Computed values

compound, space group, system, method, remark, result
"wz-AlN:Ca,Zr with 16.7% Ca and 16.7% Zr as percentages of all cation sites", -, "film orientation (0001), +2% biaxial strain, single quasi-random Al32Ca8Zr8N48 supercell, lowest unconstrained path located for switching 48 formula units", DFT-r2SCAN, not checked against measurements, "energy barrier to polarisation reversal, ΔEb 37.6 meV per formula unit"
a-InGaZnO (In:Ga:Zn = 3:1:1), -, "O atom (bonded to 3 In and 1 Zn at 1.93 to 2.26 Å), melt-quench model no. 5, without defects", LAK on r2SCAN geometries, "such values missed their lab check; a learned potential made the glass; the sign means little, as η is near 1", oxygen-17 quadrupolar coupling C_Q -2.56 MHz
wurtzite ZnO, P63mc, "Ag on Zn's site next to N on O's site, charge +2, spin 1, about Cs symmetry, nucleus: O with 3 Zn at 1.92 to 1.94 Å and 1 Ag at 2.25 Å, 3.24 Å from the atom with the most spin, mean of 2 alike", DFT-HSE06, -, isotropic hyperfine interaction with the oxygen-17 nucleus -6.52 MHz; anisotropic ¹⁷O hyperfine coupling constant b (A∥ = a + 2b) -2.84 MHz; quadrupolar coupling constant χ of oxygen-17 2.21 MHz; quadrupole asymmetry parameter 0.48; ∫(ρ↑ − ρ↓) dV over the atom's Voronoi cell 0.031 electrons; net s-electron spin within the atom's projector augmented-wave sphere 0.002 electrons
ferroelectric orthorhombic HfO2, -, "Sc-Ta pair (ScHf–TaHf), charge -1, spin 1/2, about C1 symmetry, nucleus: Hf with 7 O at 2.01 to 2.25 Å, 3.9 Å from the atom with the most spin", r2SCAN on HSE06 geometries, the electron may be partly the host's own, ∫(ρ↑ − ρ↓) dV over the atom's Voronoi cell 0.007 electrons
MoO2Br2* + SiH3* -> MoO2Br* + SiH3Br* on Si-terminated Mo5Si3 (110), -, -, harmonic transition-state theory on r2SCAN+rVV10//rev-vdW-DF2, the same calculation in rev-vdW-DF2 missed its lab check on barriers; a much lower path may exist; further bonds break past the saddle, "log10 of the site-normalized forward rate constant in s⁻¹ at unit coverages, 200 °C -11.0; log10 of the site-normalized forward rate constant in s⁻¹ at unit coverages, 300 °C -6.7; log10 of the site-normalized forward rate constant in s⁻¹ at unit coverages, 400 °C -3.6; lg(k_rev/s⁻¹) at 300 °C, site-normalised, unit coverages -5.1"
"missing As atom near the Al2O3/In0.5Ga0.5As(001) interface, As-terminated on the In0.5Ga0.5As side", -, "3.8 Å deep in In0.5Ga0.5As, measured from interface 1 (upper As-terminated (001) face of In0.5Ga0.5As against Al2O3), 2 Ga + 2 In neighbours", HISS, one site in one model; one charge is only metastable; includes a wider rearrangement of the stack; the same calculation in HSE06 missed its lab check, thermodynamic charge-state transition energy (+3/+1) from the valence band top of In0.5Ga0.5As -0.13 eV; thermodynamic charge-state transition energy (+2/+1) from the valence band top of In0.5Ga0.5As -0.51 eV
"α-Al2O3(0001) (hydroxylated, bridging OH: 15.3 nm⁻²)", -, "band of the bend of OH bonded to two Al (the 2nd highest in wavenumber of 4 such; one mode per cell) at the reacting site after the step O-SiMe3* + AlMe3 → O-AlMe2* + SiMe4 (earlier: SiMe3(NMe2) binds at O-H and loses NMe2 as HNMe2), supercell cross-section 1.4 nm²", r2SCAN+rVV10, such values missed their lab check in r2SCAN+rVV10; the product may have lower forms, harm. freq. 886 cm^-1
"initially bare ZrN(100), after adsorbing 2.4 Br per nm²", -, "removal of one surface atom as ZrBr(g), 0.84 nm² cell", rev-vdW-DF2//r2SCAN+rVV10, not checked against measurements; an upper bound, "removal energy of the most easily removed site found, with surface species providing any ligands 8.87 eV"
an N vacancy with added H near the interface of pseudomorphic Al0.25Ga0.75N on GaN(0001), -, "1.0 Å into the Al0.25Ga0.75N from interface 1, the Ga face, (0001), of GaN against Al0.25Ga0.75N", DFT-HSE06, one site in one model; not checked against measurements, binding energy (positive if bound) relative to interstitial H 5.0 Å into the Al0.25Ga0.75N (Fermi level at the CBM of GaN) 1.64 eV
a-InGaZnO (In:Ga:Zn = 5:1:6), -, "Zn atom (bonded to 3 O and 1 H; to 4 O without the defect; 1.73 Å from the defect) at an O vacancy holding one H (charge -1; as H on metal; the missing O was bonded to 4 Zn; nearest metals Zn at 1.8 Å, Zn at 1.9 Å, Zn at 2.1 Å, Zn at 2.1 Å and Ga at 3.5 Å)", HSE06 on r2SCAN geometries, "such values missed their lab check; a learned potential made the glass; it may ionize in a larger cell; metals trap two of the electrons, and in HSE06 such forms are almost never as stable as charge +1", ⁶⁷Zn quadrupole coupling C_Q (eQV_zz/h) -18.9 MHz
zinc-blende ZnSe, F-43m, "vacancy-H pair (V_{Se}–H_{i}), charge state +1", DFT-r2SCAN, "such values missed their lab check, which had only other elements", "initial-state contribution to the Zn 2p XPS binding-energy shift from the pristine crystal, averaged over 2 atoms 4.4 Å from the defect centre 0.21 eV"
amorphous Ga-Zn-O with Ga:Zn = 5:1, -, "Ga atom (with a share of the trapped electrons; neighbours O at 1.86, 1.94, 1.97 and 2.02 Å; nearest metal Ga at 2.60 Å; 1.61 Å from the defect) at an O vacancy (charge 0; the missing O was bonded to 3 Ga; nearest metals Ga at 1.4 Å, Ga at 1.6 Å, Ga at 2.0 Å, Ga at 2.8 Å and Zn at 3.1 Å)", DFT-r2SCAN, a learned potential made the glass, ns(defect) − ns(no defect) within the same atom's sphere 0.05
protonolysis reaction SiCl(CH3)3(g) + HI(g) → SiClI(CH3)2(g) + CH4(g), -, -, PBE0-D3(BJ)//ωB97X-D3(BJ), the same calculation in ωB97M-V missed its lab check on activation energies, enthalpy barrier at 298 K with respect to the free reactants on the singlet potential energy surface 128.0 kJ/mol
amorphous InGaZnO4 surface with OH at an areal density of 6.9 nm⁻², -, "C atom (in a molecule with no bond to the surface; bonded to O and Co; one of 2 alike) of intact adsorbed CoCp(CO)2, 0.86 nm⁻² coverage", r2SCAN ΔSCF on r2SCAN+rVV10 geometries, "its lab check passed, but had no case like this; one small patch, and a learned potential made the glass; the surface is metastable, as it has a lower form; less sure, as electrons probably drifted into a level that the hole pulls down", "C 1s BE (vs. E_vac of the adsorbate-free surface, one-point calibration to experiment) 292.47 eV"
amorphous Ga-Zn-O with Ga:Zn = 2:1, -, "O atom (bonded to 3 Ga and 1 Zn at 1.89 to 2.08 Å), melt-quench model no. 5, without defects", r2SCAN with semicore states, such values missed their lab check; a learned potential made the glass, oxygen-17 quadrupolar coupling C_Q -1.75 MHz
MgO, Fm-3m, "Na-H pair (Na_{Mg}–H_{i}), charge -1, spin 1/2, about C3v symmetry, nucleus: Mg with 6 O at 2.05 to 2.11 Å, 3.55 Å from the atom with the most spin, mean of 3 alike", DD-PBE0 on HSE06 geometries, this charge is never the stable one; the isotropic part lacks core polarization, isotropic HFCC of magnesium-25 -0.42 MHz; b(²⁵Mg) = (A∥ − a)/2 -0.13 MHz
gas-phase protolysis MoCp2Cl2 + HI → MoCpCl2I + CpH, -, -, ωB97M-V//ωB97X-D3(BJ), this method missed its lab check on activation energies, enthalpy change from the isolated reactants to the transition state of step 2 of 2 on the S = 1 surface at 298 K 150.0 kJ/mol
amorphous In2O3, -, "reaction In-O + H2 → In-H + H-O of one molecule with one In-O bond, at one 2.05 Å bond picked for a low product, with the attacked In bonded to 5 O, and the leaving O to 3 In at angles of 100° and 141° to the bond", rev-vdW-DF2 on r2SCAN+rVV10 geometries, not checked against measurements; a learned potential made the glass; the search is unsure in glasses with a metal, ΔE(free molecule + empty glass → pre-reaction complex) 0.82 eV
amorphous In-Ga-Zn oxide (In:Ga:Zn = 2:1:1), -, "O atom (neighbours In at 2.05 Å (which has 4 O), In at 2.07 Å (5 O), In at 2.12 Å (5 O); 2.22 Å from the defect) at an O vacancy (charge +2; the missing O was bonded to 2 In and 2 Ga; nearest metals In at 2.2 Å, In at 2.5 Å, Ga at 2.5 Å, Ga at 2.6 Å and In at 3.0 Å), 1 eV broadening, energy scale calibrated to ZnO's measured peak", r2SCAN with half a core hole, not checked against measurements; a learned potential made the glass; includes a lasting rearrangement of the glass, "oxygen K-edge photoabsorption cross section at peak 1 of 3 1.30 Mb; O K-edge absorption cross section at the 2nd of 3 peaks 0.73 Mb; O K-edge XAS peak height (absolute cross section, 3rd of 3 peaks) 0.54 Mb"
reaction Rh(MeCp)(chd)* → Rh(cyclo[C(CH2)CHCHCHCH])(chd)* + H* on Rh(100), -, "chd: 1,3-cyclohexadiene", rev-vdW-DF2, -, "d(C–H) at the transition state for the bond being cleaved 1.41 Å; ν‡ (magnitude of the imaginary frequency, fixed slab) 658 cm^-1; q_Bader(ads) at the TS 0.12 e; zero-point energy contribution to the forward activation barrier -0.13 eV"
cyclo[C(CH3)(SiCl2)CHCHCHCH]* → (MeCp)* + SiCl2* on the Sc/Si-terminated ScSi(010) surface (c < a < b setting), -, -, rev-vdW-DF2, not checked against measurements, "reaction energy relative to isolated adsorbed species, without coadsorbate interactions -1.64 eV"
"OH- and NH-covered beta-phase Si3N4(0001) (6.0 and 6.0 per nm², respectively)", -, "Cl atom (bonded to Si; one of 5 alike) of intact adsorbed Si2Cl6, 0.67 nm⁻² coverage", r2SCAN+rVV10, "the surface is metastable, as it has a lower form; partly dissociated, with a bond stretched by over 18%; a bond of the surface opens", bond length d(Cl-Si) 2.04 Å; perpendicular height above the outermost heavy atom of the adsorbate-free substrate 3.2 Å
gaseous Co(iPr-amd)2, -, "name: bis(N,N'-diisopropylacetamidinato)cobalt", binary-encounter-Bethe (BEB) theory on G0W0 levels//ωB97X-D3(BJ), not checked against measurements, total electron ionization (EI) cross-section maximum 59.6 Å²; E(σ_max) for electron-impact ionization 76 eV
bare monoclinic ZrO2(-111), -, "surface Zr atom (bonded to 6 O, and to S of the adsorbate; 1.1 Å below the adsorbate-free surface's top heavy atom) beside intact adsorbed H2S, coverage 0.75 per nm²", HSE06 ΔSCF on r2SCAN+rVV10 geometries, "its lab check passed, but had no case like this; at best metastable, as a reacted form is lower; less sure for a transition metal in a compound", ΔBE(Zr 3d5/2) vs. the substrate peak 0.17 eV